Relaxed structures from a DFT study of Nb on Hf's site next to Si on Hf's site in HfO2 (P21/c)

They can include metastable forms and reference structures, such as a clean host or a free molecule. Learned potentials proposed many of the starting structures, and made any amorphous part.

A periodic cell (Hf46NbO96Si, charge -1, net moment 2 μB), relaxed in HSE06:
144
Lattice="-4.2489 10.3633 -5.2169 4.2489 10.3633 5.2169 11.0918 -5.1816 -5.2374" pbc="T T T"
O 5.99 6.588 -7.809
O 6.701 9.089 -7.726
O 6.526 3.73 -7.595
O 8.372 5.917 -7.372
O 8.499 0.92 -7.073
O 3.303 6.03 -7.012
O 8.516 11.269 -7.037
Hf 5.11 5.015 -6.769
Hf 5.082 10.135 -6.774
Hf 7.231 7.512 -6.417
Hf 7.286 2.362 -6.294
Hf 2.205 7.563 -6.317
O 9.03 8.582 -6.114
O 8.957 -1.612 -6.016
O 3.885 3.481 -5.995
O 9.006 3.498 -6.029
O -1.179 8.639 -6.024
O 3.894 8.656 -5.995
O 10.717 -3.702 -5.574
O 10.834 1.284 -5.352
O 10.845 6.43 -5.389
O 5.792 11.64 -5.356
O 5.728 1.252 -5.347
O 0.624 6.438 -5.344
O 5.724 6.44 -5.27
O 0.624 11.616 -5.33
O 10.897 11.708 -5.346
O 6.214 3.927 -5.056
O 1.117 9.107 -5.097
O 6.223 9.085 -5.132
O -3.841 9.552 -4.728
O 8.103 6.776 -4.591
O -2.223 11.853 -4.487
O 8.05 1.729 -4.409
O 2.925 6.9 -4.406
O 2.941 12.081 -4.417
O 8.097 12.11 -4.409
Nb 9.807 -2.357 -4.166
Hf -0.405 7.939 -4.158
Hf 9.733 7.967 -4.195
Hf 4.668 13.175 -4.154
Hf 4.651 2.809 -4.146
Hf 9.765 2.805 -4.131
Hf 4.655 7.984 -4.132
Hf -0.489 13.152 -4.136
Hf 9.815 13.253 -4.055
Hf 6.892 0.206 -3.686
Hf 11.948 0.197 -3.726
Hf 1.769 5.382 -3.7
Hf 6.867 5.396 -3.699
Hf 11.987 5.406 -3.712
Si -2.838 10.506 -3.744
Hf 1.763 10.584 -3.705
Hf 6.884 10.591 -3.734
Hf 11.979 10.591 -3.709
Hf 6.884 15.798 -3.713
O -1.566 9.5 -3.466
O 8.552 -0.835 -3.36
O 3.455 4.278 -3.378
O 8.59 4.293 -3.397
O 8.558 9.439 -3.447
O 3.458 9.485 -3.4
O 3.466 14.663 -3.418
O 8.549 14.674 -3.4
O 10.405 6.516 -2.772
O 10.409 11.643 -2.751
O 5.307 11.683 -2.761
O 5.304 1.34 -2.722
O 10.44 1.36 -2.729
O 0.217 6.51 -2.731
O 5.293 6.51 -2.701
O 0.168 11.687 -2.733
O 5.277 16.882 -2.742
O 5.773 -1.332 -2.499
O 0.653 3.84 -2.543
O 5.776 3.856 -2.47
O 10.933 3.862 -2.495
O 0.645 9.025 -2.474
O 5.778 9.031 -2.502
O 10.888 9.028 -2.526
O 0.661 14.203 -2.508
O 5.769 14.194 -2.519
O 2.512 0.887 -1.855
O 7.64 6.101 -1.853
O 7.625 11.235 -1.852
O 7.618 0.9 -1.79
O 2.495 6.036 -1.796
O 12.708 6.079 -1.849
O 2.49 11.241 -1.816
O 2.512 16.421 -1.829
Hf 4.245 15.319 -1.553
Hf 4.213 -0.202 -1.542
Hf 4.2 4.941 -1.502
Hf -0.902 4.963 -1.514
Hf 9.347 4.978 -1.541
Hf -0.882 10.128 -1.508
Hf 4.217 10.149 -1.531
Hf 9.335 10.137 -1.549
Hf -0.908 15.329 -1.527
Hf 1.261 2.37 -1.13
Hf 6.44 2.378 -1.089
Hf 11.624 2.405 -1.073
Hf 1.333 7.545 -1.071
Hf 6.424 7.551 -1.089
Hf 11.563 7.588 -1.083
Hf 1.32 12.745 -1.103
Hf 6.466 12.739 -1.112
Hf 1.388 17.89 -1.105
O 3.025 3.427 -0.758
O 8.145 3.496 -0.795
O 3.036 8.65 -0.787
O 8.125 8.664 -0.805
O 3.026 13.845 -0.821
O 13.41 3.513 -0.744
O 4.878 11.626 -0.16
O 4.865 6.42 -0.109
O 9.962 6.457 -0.145
O 0.332 3.978 0.041
O 5.325 3.901 0.135
O 10.484 3.942 0.093
O 0.238 9.112 0.121
O 5.332 9.094 0.138
O 10.442 9.117 0.098
O 0.205 14.314 0.1
O 5.35 14.294 0.085
O 2.067 6.902 0.812
O 7.179 6.884 0.781
O 12.269 6.909 0.771
O 2.054 12.097 0.779
O 7.192 12.055 0.765
O 2.1 17.273 0.792
Hf 3.762 8.003 1.123
Hf 8.896 7.989 1.066
Hf 3.781 13.183 1.052
Hf 5.998 5.387 1.503
Hf 6.018 10.582 1.503
O 2.594 4.28 1.809
O 2.616 9.515 1.825
O 7.71 9.467 1.809
O 2.598 14.671 1.801
O 4.459 11.691 2.408
O 4.452 6.506 2.488
O 4.906 9.039 2.826
Hf 3.366 10.267 3.739

A periodic cell (Hf46NbO96Si, net moment 1 μB), relaxed in HSE06:
144
Lattice="-4.2489 10.3633 -5.2169 4.2489 10.3633 5.2169 11.0918 -5.1816 -5.2374" pbc="T T T"
Nb 7.664 5.409 -8.865
O 5.925 6.323 -7.857
O 6.619 8.92 -7.73
O 6.375 3.955 -7.608
Si 4.834 4.905 -7.246
O 3.478 5.974 -7.096
O 8.388 6.016 -7.085
O 8.475 0.885 -7.043
O 8.461 11.202 -7.039
Hf 5.081 10.126 -6.758
Hf 7.254 2.432 -6.285
Hf 2.24 7.523 -6.315
Hf 7.216 7.481 -6.26
O 4.121 3.68 -6.196
O 9.021 -1.732 -6.022
O 9.013 3.469 -6.041
O 3.923 8.614 -6.033
O 8.992 8.611 -6.036
O -1.213 8.669 -6.026
O 10.867 1.247 -5.356
O 5.738 1.25 -5.353
O 10.852 6.431 -5.364
O 10.838 -3.956 -5.292
O 0.628 6.441 -5.347
O 0.626 11.608 -5.34
O 5.734 11.617 -5.349
O 10.839 11.622 -5.343
O 5.761 6.441 -5.217
O 1.123 9.088 -5.119
O 6.216 9.109 -5.112
O 6.402 3.786 -4.915
O 8.093 1.662 -4.453
O 8.098 6.848 -4.439
O 2.932 6.893 -4.433
O -2.194 12 -4.427
O 2.931 12.082 -4.42
O 8.042 12.087 -4.443
Hf 9.762 2.795 -4.159
Hf 4.725 2.89 -4.163
Hf 9.755 7.985 -4.163
Hf 9.762 13.136 -4.163
Hf 4.639 13.164 -4.151
Hf 9.734 -2.418 -4.128
Hf 4.674 7.94 -4.13
Hf -0.474 8.004 -4.143
Hf -0.482 13.14 -4.129
Hf 6.779 15.782 -3.774
Hf 6.878 0.221 -3.712
Hf 11.985 0.192 -3.721
Hf 1.757 5.397 -3.695
Hf 6.854 5.386 -3.701
Hf 11.986 5.391 -3.718
Hf 1.772 10.562 -3.701
Hf 6.865 10.578 -3.711
Hf 11.996 10.587 -3.701
O 8.526 14.692 -3.514
O 8.576 -0.898 -3.415
O 3.478 4.317 -3.412
O 8.619 4.305 -3.413
O -1.7 9.49 -3.403
O 3.487 9.491 -3.411
O 8.587 9.495 -3.426
O 3.479 14.681 -3.418
O 10.42 1.298 -2.746
O 5.328 1.37 -2.749
O 0.189 6.526 -2.732
O 5.285 6.524 -2.663
O 10.436 6.516 -2.743
O 0.184 11.685 -2.723
O 5.33 11.722 -2.726
O 10.443 11.736 -2.745
O 5.339 16.889 -2.724
O 5.783 -1.339 -2.501
O 0.668 3.846 -2.497
O 10.917 3.827 -2.522
O 0.645 9.037 -2.505
O 5.802 9.04 -2.495
O 10.897 9.042 -2.512
O 0.664 14.202 -2.49
O 5.791 14.237 -2.526
O 5.759 3.876 -2.443
O 2.53 0.918 -1.859
O 7.658 11.293 -1.851
O 7.616 0.859 -1.811
O 12.734 6.049 -1.823
O 2.492 6.056 -1.808
O 7.624 6.07 -1.812
O 2.509 11.239 -1.814
O 2.505 16.429 -1.811
Hf 9.322 4.958 -1.562
Hf 4.228 -0.21 -1.538
Hf -0.914 4.972 -1.518
Hf 4.202 4.967 -1.501
Hf -0.911 10.142 -1.538
Hf 4.231 10.156 -1.528
Hf 9.34 10.153 -1.539
Hf -0.917 15.295 -1.51
Hf 4.212 15.332 -1.524
Hf 1.313 2.366 -1.071
Hf 6.431 2.374 -1.095
Hf 11.55 2.359 -1.121
Hf 1.325 7.559 -1.086
Hf 6.437 7.556 -1.079
Hf 11.55 7.563 -1.116
Hf 1.325 12.733 -1.087
Hf 6.516 12.803 -1.133
Hf 1.322 17.923 -1.086
O 13.283 3.435 -0.839
O 3.01 3.459 -0.777
O 8.146 3.461 -0.813
O 3.046 8.65 -0.798
O 8.146 8.674 -0.805
O 3.043 13.835 -0.799
O 4.873 6.437 -0.088
O 9.953 6.451 -0.143
O 4.926 11.66 -0.14
O 0.223 3.901 0.128
O 5.329 3.911 0.135
O 10.453 3.926 0.074
O 0.236 9.104 0.1
O 5.35 9.129 0.12
O 10.466 9.106 0.096
O 0.234 14.287 0.113
O 5.376 14.299 0.091
O 0.233 19.476 0.172
O 7.248 12.151 0.705
O 2.072 6.886 0.806
O 7.184 6.91 0.809
O 12.253 6.901 0.77
O 2.082 12.074 0.796
O 2.076 17.258 0.784
Hf 3.79 7.994 1.093
Hf 8.894 8.013 1.072
Hf 3.798 13.173 1.076
Hf 5.994 5.396 1.529
Hf 6.042 10.637 1.489
O 2.597 4.277 1.819
O 2.61 9.489 1.812
O 7.735 9.528 1.78
O 2.61 14.666 1.81
O 4.433 6.516 2.51
O 4.442 11.698 2.498
O 4.929 9.043 2.733
Hf 3.351 10.137 3.7

A periodic cell (Hf46NbO96Si, charge -2, net moment 1 μB), relaxed in HSE06:
144
Lattice="-4.2489 10.3633 -5.2169 4.2489 10.3633 5.2169 11.0918 -5.1816 -5.2374" pbc="T T T"
Nb 7.551 5.466 -8.801
O 5.781 6.269 -7.738
O 6.623 8.991 -7.701
O 6.315 3.907 -7.594
Si 4.773 4.881 -7.22
O 3.375 5.929 -7.06
O 8.473 0.873 -7.039
O 8.43 6.008 -6.989
O 8.471 11.222 -7.042
Hf 5.08 10.114 -6.755
Hf 7.253 2.435 -6.3
Hf 2.224 7.517 -6.306
Hf 7.227 7.462 -6.328
O 4.079 3.664 -6.161
O 9.035 -1.737 -6.008
O 9.025 3.438 -6.049
O 3.912 8.603 -6.029
O 8.998 8.624 -6.041
O -1.2 8.653 -6.045
O 10.777 -3.932 -5.374
O 10.866 1.239 -5.351
O 5.742 1.252 -5.361
O 10.869 6.434 -5.36
O 0.645 11.607 -5.351
O 0.633 6.426 -5.347
O 5.732 11.633 -5.349
O 10.837 11.605 -5.344
O 5.775 6.473 -5.181
O 1.122 9.092 -5.119
O 6.205 9.131 -5.11
O 6.397 3.792 -4.922
O -2.133 12.052 -4.467
O 8.054 12.081 -4.452
O 8.091 1.667 -4.448
O 2.927 6.904 -4.417
O 8.103 6.861 -4.428
O 2.933 12.088 -4.421
Hf 9.764 2.797 -4.162
Hf 4.729 2.885 -4.161
Hf 9.752 7.98 -4.168
Hf 4.639 13.164 -4.155
Hf 9.782 13.173 -4.167
Hf 9.828 -2.507 -4.082
Hf 4.687 7.944 -4.137
Hf -0.486 8.027 -4.13
Hf -0.501 13.136 -4.145
Hf 6.762 15.79 -3.772
Hf 6.912 0.203 -3.709
Hf 11.979 0.188 -3.715
Hf 1.754 5.4 -3.69
Hf 6.86 5.402 -3.711
Hf 11.986 5.395 -3.721
Hf 1.77 10.564 -3.7
Hf 6.876 10.584 -3.724
Hf 11.997 10.586 -3.704
O 8.463 14.656 -3.481
O 8.591 -0.915 -3.404
O 3.486 4.326 -3.42
O 8.622 4.31 -3.421
O -1.645 9.496 -3.407
O 3.497 9.509 -3.42
O 8.595 9.5 -3.428
O 3.474 14.685 -3.427
O 5.336 1.365 -2.755
O 10.445 11.721 -2.756
O 10.418 1.317 -2.744
O 0.187 6.531 -2.727
O 5.287 6.528 -2.654
O 10.435 6.515 -2.744
O 0.205 11.695 -2.722
O 5.335 11.716 -2.735
O 5.303 16.894 -2.734
O 5.784 -1.344 -2.501
O 0.67 3.847 -2.493
O 10.916 3.836 -2.523
O 5.764 3.876 -2.451
O 0.695 9.035 -2.502
O 5.81 9.038 -2.5
O 10.904 9.035 -2.507
O 0.674 14.215 -2.481
O 5.765 14.224 -2.524
O 2.543 0.91 -1.876
O 7.615 0.86 -1.808
O 12.733 6.05 -1.837
O 2.495 6.059 -1.807
O 7.624 6.068 -1.811
O 2.523 11.248 -1.816
O 7.659 11.291 -1.85
O 2.498 16.417 -1.808
Hf 9.328 4.965 -1.568
Hf -0.928 10.143 -1.563
Hf 4.231 -0.212 -1.539
Hf -0.914 4.949 -1.501
Hf 4.212 4.972 -1.506
Hf 4.235 10.156 -1.541
Hf 9.353 10.155 -1.545
Hf -0.914 15.299 -1.509
Hf 4.205 15.333 -1.523
Hf 6.431 2.377 -1.1
Hf 11.549 2.363 -1.117
Hf 1.32 7.559 -1.088
Hf 6.438 7.558 -1.082
Hf 11.584 7.561 -1.099
Hf 1.324 12.734 -1.088
Hf 6.511 12.798 -1.131
Hf 1.308 17.943 -1.083
Hf 1.333 2.343 -1.041
O 3.034 3.473 -0.808
O 8.148 3.462 -0.823
O 13.238 3.475 -0.824
O 3.052 8.649 -0.809
O 8.149 8.675 -0.813
O 3.048 13.833 -0.797
O 4.929 11.656 -0.15
O 4.872 6.443 -0.086
O 9.95 6.459 -0.147
O 0.253 3.899 0.137
O 5.347 3.925 0.123
O 10.439 3.936 0.073
O 0.238 9.1 0.103
O 5.356 9.13 0.101
O 10.469 9.107 0.097
O 0.245 14.28 0.116
O 5.377 14.292 0.099
O 0.211 19.418 0.078
O 7.249 12.147 0.707
O 2.07 6.894 0.804
O 7.179 6.916 0.807
O 12.26 6.876 0.783
O 2.095 12.069 0.793
O 2.072 17.261 0.787
Hf 3.789 7.996 1.084
Hf 8.895 8.016 1.067
Hf 3.806 13.172 1.085
Hf 5.988 5.396 1.533
Hf 6.042 10.633 1.481
O 2.616 4.31 1.811
O 2.609 9.484 1.805
O 7.743 9.529 1.771
O 2.613 14.66 1.813
O 4.432 6.532 2.509
O 4.459 11.691 2.475
O 4.947 9.049 2.693
Hf 3.367 10.132 3.7

A periodic cell (Hf46NbO96Si, charge -1, net moment 2 μB), relaxed in HSE06:
144
Lattice="-4.2489 10.3633 -5.2169 4.2489 10.3633 5.2169 11.0918 -5.1816 -5.2374" pbc="T T T"
Nb 7.754 5.4 -8.888
O 6.196 6.511 -7.972
O 6.672 3.866 -7.747
O 6.642 9.033 -7.731
O 8.478 6.067 -7.056
O 8.499 11.23 -7.083
O 8.481 0.867 -7.04
O 3.384 6.067 -7.043
Hf 5.091 4.97 -6.762
Hf 5.063 10.155 -6.752
Hf 7.318 2.385 -6.321
Hf 2.182 7.554 -6.299
Hf 7.31 7.574 -6.314
O 9.021 -1.727 -6.033
O 3.901 3.489 -6.014
O 9.027 3.459 -6.043
O 3.901 8.648 -6.02
O -1.207 8.656 -6.007
O 9.02 8.658 -6.026
O 10.845 1.263 -5.351
O 5.74 6.442 -5.35
O 0.719 11.52 -5.392
O 5.759 11.616 -5.352
O 10.864 11.609 -5.354
O 10.855 -3.932 -5.349
O 5.746 1.26 -5.349
O 0.624 6.429 -5.325
O 10.823 6.446 -5.305
O 6.226 3.928 -5.142
O 1.105 9.055 -5.087
O 6.214 9.108 -5.114
O 8.052 1.721 -4.438
O 2.957 6.858 -4.429
O 8.043 6.907 -4.435
O 2.962 12.085 -4.428
O 8.077 12.066 -4.449
O -2.272 12.202 -4.373
Hf 9.76 2.824 -4.161
Hf 9.792 13.187 -4.153
Hf 9.761 -2.374 -4.147
Hf 4.66 2.803 -4.147
Hf -0.463 7.973 -4.134
Hf 4.642 8 -4.135
Hf 9.764 7.984 -4.13
Hf 4.655 13.172 -4.149
Hf 6.868 0.226 -3.697
Hf 11.951 0.241 -3.719
Hf 1.769 5.383 -3.688
Hf 6.873 5.396 -3.715
Hf 11.986 5.403 -3.706
Hf 1.715 10.636 -3.706
Hf 6.885 10.583 -3.708
Hf 11.981 10.574 -3.71
Hf 6.871 15.755 -3.698
O 8.585 -0.877 -3.425
O 8.598 4.325 -3.436
O -1.716 9.483 -3.425
O 3.453 9.477 -3.413
O 8.589 9.488 -3.407
O 3.489 14.676 -3.423
O 8.587 14.659 -3.416
O 3.442 4.241 -3.345
O 5.298 1.336 -2.751
O 10.417 1.336 -2.748
O 0.193 6.482 -2.725
O 5.299 6.501 -2.726
O 10.424 6.52 -2.715
O 5.331 11.699 -2.741
O 10.428 11.711 -2.74
O 5.318 16.883 -2.723
O 5.792 3.841 -2.563
O 0.244 11.597 -2.602
O 5.784 -1.333 -2.493
O 0.66 3.826 -2.499
O 10.9 3.843 -2.511
O 0.628 8.986 -2.51
O 5.787 9.022 -2.509
O 10.897 9.033 -2.487
O 5.794 14.216 -2.501
O 0.771 14.337 -2.358
O 2.503 0.904 -1.801
O 7.624 0.885 -1.834
O 2.51 6.049 -1.804
O 7.62 6.058 -1.83
O 12.738 6.057 -1.82
O 2.577 11.301 -1.843
O 7.632 11.251 -1.824
O 2.544 16.461 -1.829
Hf 4.236 -0.217 -1.513
Hf -0.903 4.966 -1.526
Hf 4.271 4.974 -1.52
Hf 9.33 4.955 -1.53
Hf 9.334 10.148 -1.524
Hf -0.866 10.188 -1.527
Hf 4.209 10.153 -1.549
Hf -0.846 15.31 -1.511
Hf 4.206 15.332 -1.535
Hf 1.247 2.347 -1.141
Hf 6.397 2.39 -1.056
Hf 11.569 2.361 -1.106
Hf 1.329 7.552 -1.096
Hf 6.44 7.551 -1.082
Hf 11.546 7.551 -1.089
Hf 1.297 12.739 -1.128
Hf 6.44 12.743 -1.094
Hf 1.342 17.917 -1.099
O 8.189 3.444 -0.825
O 13.279 3.461 -0.815
O 8.152 8.649 -0.804
O 3.021 8.668 -0.799
O 3.05 13.833 -0.8
O 2.984 3.493 -0.676
O 9.983 6.43 -0.114
O 4.835 6.483 -0.124
O 4.884 11.622 -0.123
O 5.472 4.034 -0.03
O 0.225 3.934 0.107
O 10.491 3.922 0.102
O 0.247 9.118 0.111
O 5.352 9.115 0.106
O 10.459 9.101 0.116
O 5.363 14.283 0.115
O 0.269 19.457 0.109
O 0.22 14.276 0.161
O 2.067 6.888 0.793
O 7.173 6.887 0.786
O 12.303 6.892 0.788
O 2.07 12.064 0.778
O 7.195 12.067 0.781
O 2.075 17.242 0.796
Si 3.212 2.97 0.918
Hf 3.79 7.988 1.08
Hf 8.88 7.977 1.085
Hf 3.768 13.165 1.052
Hf 5.967 5.333 1.508
Hf 6.015 10.575 1.51
O 2.596 4.247 1.787
O 2.602 9.48 1.821
O 7.717 9.488 1.8
O 2.601 14.659 1.814
O 4.427 6.525 2.487
O 4.425 11.684 2.483
O 4.927 9.034 2.713
Hf 3.358 10.128 3.697

A periodic cell (Hf46NbO96Si, charge -2, net moment 1 μB), relaxed in HSE06:
144
Lattice="-4.2489 10.3633 -5.2169 4.2489 10.3633 5.2169 11.0918 -5.1816 -5.2374" pbc="T T T"
Nb 7.626 5.407 -8.958
O 6.091 6.547 -7.903
O 6.616 3.808 -7.732
O 6.663 9.039 -7.727
O 8.483 0.882 -7.048
Si 9.622 4.801 -6.958
O 3.35 6.037 -7.018
O 8.417 5.953 -7.022
O 8.477 11.243 -7.036
Hf 5.09 4.97 -6.76
Hf 5.09 10.149 -6.765
Hf 7.273 2.349 -6.335
Hf 2.192 7.562 -6.315
Hf 7.295 7.563 -6.31
O 9.004 3.535 -6.062
O 9.03 8.612 -6.06
O 9.008 -1.71 -6.026
O 3.911 3.46 -6.025
O 3.921 8.639 -6.044
O -1.215 8.685 -5.979
O 10.797 -3.896 -5.367
O 5.739 1.255 -5.359
O 10.839 1.253 -5.356
O 0.625 11.615 -5.367
O 10.849 11.637 -5.351
O 0.626 6.442 -5.325
O 5.736 6.429 -5.325
O 5.741 11.609 -5.346
O 10.92 6.531 -5.217
O 1.116 9.114 -5.167
O 6.222 3.921 -5.117
O 6.232 9.094 -5.129
O 8.068 1.729 -4.472
O 2.934 6.908 -4.426
O 8.04 6.904 -4.429
O -2.17 12.113 -4.423
O 2.948 12.061 -4.445
O 8.05 12.087 -4.426
Hf 9.802 7.945 -4.16
Hf 9.772 13.192 -4.159
Hf 9.781 -2.384 -4.146
Hf 4.652 2.816 -4.139
Hf 9.812 2.834 -4.143
Hf -0.413 7.981 -4.126
Hf 4.648 7.992 -4.139
Hf -0.467 13.163 -4.128
Hf 4.633 13.158 -4.137
Hf 6.895 0.229 -3.726
Hf 12.005 0.227 -3.725
Hf 1.754 5.402 -3.681
Hf 6.874 5.395 -3.702
Hf 11.967 5.393 -3.744
Hf 1.718 10.565 -3.662
Hf 6.888 10.574 -3.708
Hf 11.994 10.582 -3.725
Hf 6.863 15.758 -3.691
O 8.602 -0.863 -3.432
O 3.479 4.32 -3.424
O 8.586 4.305 -3.419
O 3.518 9.514 -3.434
O 8.599 9.499 -3.437
O 3.47 14.667 -3.407
O 8.565 14.669 -3.414
O -1.679 9.428 -3.295
O 5.324 1.335 -2.752
O 0.3 11.801 -2.786
O 10.428 1.348 -2.745
O 0.154 6.472 -2.724
O 5.302 6.523 -2.726
O 10.393 6.501 -2.691
O 5.325 11.701 -2.733
O 10.418 11.679 -2.747
O 5.3 16.887 -2.719
O 0.813 8.913 -2.639
O 5.804 -1.333 -2.529
O 0.676 3.837 -2.49
O 5.779 3.851 -2.503
O 10.874 3.855 -2.466
O 5.81 9.025 -2.51
O 10.909 9.01 -2.517
O 5.774 14.211 -2.49
O 0.678 14.265 -2.472
O 2.528 0.882 -1.834
O 7.632 0.884 -1.843
O 7.606 6.048 -1.816
O 2.494 6.069 -1.816
O 12.731 6.065 -1.841
O 2.535 11.23 -1.815
O 7.624 11.231 -1.817
O 2.521 16.442 -1.816
Hf 9.336 10.129 -1.559
Hf 4.233 -0.217 -1.539
Hf -0.885 4.957 -1.518
Hf 4.205 4.978 -1.525
Hf 9.329 4.967 -1.521
Hf 4.226 10.146 -1.539
Hf -0.888 15.331 -1.514
Hf 4.203 15.316 -1.516
Hf 1.347 2.352 -1.062
Hf 6.436 2.369 -1.086
Hf 11.55 2.378 -1.092
Hf 11.559 7.545 -1.097
Hf 1.287 7.623 -1.098
Hf 6.438 7.554 -1.09
Hf 1.285 12.682 -1.091
Hf 6.447 12.739 -1.094
Hf 1.329 17.94 -1.079
O 3.047 3.474 -0.826
O 8.148 3.463 -0.804
O 13.236 3.492 -0.807
O 3.061 8.642 -0.811
O 8.163 8.634 -0.819
O 3.031 13.829 -0.797
O 4.882 6.434 -0.114
O 9.982 6.434 -0.105
O 4.901 11.616 -0.125
O 0.242 3.93 0.117
O 5.36 3.926 0.11
O 10.451 3.921 0.124
O 5.368 9.103 0.099
O 10.468 9.113 0.09
O 0.237 14.324 0.111
O 5.359 14.289 0.113
O 0.221 19.441 0.052
O 0.345 8.98 0.257
O 2.11 6.864 0.788
O 7.191 6.895 0.792
O 12.287 6.903 0.799
O 2.156 12.009 0.775
O 7.199 12.08 0.791
O 2.084 17.256 0.797
Hf 3.781 7.99 1.077
Hf 8.908 7.985 1.073
Hf 3.784 13.159 1.077
Hf 5.996 5.394 1.532
Hf 6.011 10.577 1.515
O 2.619 4.323 1.814
O 2.624 9.478 1.82
O 7.728 9.479 1.798
O 2.598 14.646 1.817
O 4.444 6.534 2.502
O 4.459 11.686 2.494
O 4.946 9.037 2.703
Hf 3.356 10.149 3.681
